{"formula": "MoTe₃", "sg": "P2₁/c, No. 14", "xc": "HSE06 hybrid DFT", "calculated band gap [eV]": 0.5}
{"formula": "Ca₂Au₄Ga₃Bi", "sg": "P4̄m2, No. 115", "xc": "r2SCAN meta-GGA", "calculated band gap [eV]": 0.0}